DFT results

Au1 C1 Nb2 (P6$_{3}$/mmc, No. 194)
functional: DFT (PBEsol)
remark: without LO-TO splitting
highest phonon wavenumber at q = 0 (without LO–TO splitting): 662 cm-1

Ba1 Sb1 (P$\bar{6}$m2, No. 187)
functional: SG4
remark: without LO-TO splitting
highest phonon wavenumber at q = 0 (without LO–TO splitting): 135 cm-1

Al1 Au1 Ti1 Zn1 (Pmmm, No. 47)
functional: hybrid DFT (HSE06)
remark: without LO-TO splitting
highest phonon wavenumber at q = 0 (without LO–TO splitting): 334 cm-1

Ba1 Pd2 Si1 (R$\bar{3}$m, No. 166)
functional: hybrid DFT (HSE06)
remark: without LO-TO splitting
highest phonon wavenumber at q = 0 (without LO–TO splitting): 271 cm-1

SrIn2PbCl6 (R3)
functional: DFT (PBEsol)
remark: without LO-TO splitting
highest phonon wavenumber at q = 0 (without LO–TO splitting): 232 cm-1

Cl1 H1 N2 Sr4 (R$\bar{3}$m, No. 166)
functional: DFT (r2SCAN)
remark: without LO-TO splitting
highest phonon wavenumber at q = 0 (without LO–TO splitting): 776 cm-1

Al1 As6 In5 (R3, No. 146)
functional: DFT (PBEsol)
remark: without LO-TO splitting
highest phonon wavenumber at q = 0 (without LO–TO splitting): 323 cm-1

In4AlPSb4 (R3m)
functional: DFT (PBEsol)
remark: without LO-TO splitting
highest phonon wavenumber at q = 0 (without LO–TO splitting): 311 cm-1

L12 Pt$_{3}$Ni (Pm$\bar{3}$m, No. 221)
functional: MEAM (force field)
remark: without LO-TO splitting
highest phonon wavenumber at q = 0 (without LO–TO splitting): 211 cm-1

Al5 As4 P1 (I$\bar{4}$, No. 82)
functional: GFN1-xTB (tight binding)
remark: without LO-TO splitting
highest phonon wavenumber at q = 0 (without LO–TO splitting): 400 cm-1

Au2 Cu1 Ga3 Sn3 Zr3 (P$\bar{1}$, No. 2), ε$_{biax}$ = -3% in the (010) plane, all other strains zero
functional: PET-MAD-S 1.6 (machine-learned potential)
remark: without LO-TO splitting
highest phonon wavenumber at q = 0 (without LO–TO splitting): 255 cm-1

Al2 Ir1 Ta2 W3 (P4mm, No. 99)
functional: MACE-MPA-0 (machine-learned potential)
remark: without LO-TO splitting
highest phonon wavenumber at q = 0 (without LO–TO splitting): 283 cm-1

Co2 Cu1 Ti2 (Immm, No. 71), in the unit cell of Ti$_{2}$Co$_{2}$Al
functional: DFT (PBEsol)
remark: without LO-TO splitting
highest phonon wavenumber at q = 0 (without LO–TO splitting): 309 cm-1

Cu1 Ni1 Zn2 (P4/mmm, No. 123)
functional: DFT (r2SCAN)
remark: without LO-TO splitting
highest phonon wavenumber at q = 0 (without LO–TO splitting): 247 cm-1

Br2 I1 K1 (R$\bar{3}$m, No. 166)
functional: PET-OMAD-S+D3(BJ) (machine-learned potential)
remark: without LO-TO splitting
highest phonon wavenumber at q = 0 (without LO–TO splitting): 174 cm-1

Hg3SSeTe (Imm2)
functional: DFT (PBEsol)
remark: without LO-TO splitting
highest phonon wavenumber at q = 0 (without LO–TO splitting): 219 cm-1